First-principles data

Compound; Space group; Theory; ΔE_f [eV atom⁻¹]
Al5 B2 N5 P2; R3m, No. 160; DFT (PBEsol); -0.8
Co-Cu-Al compound Co₃CuAl₄; P4/mmm, No. 123; DFT (PBEsol); -0.5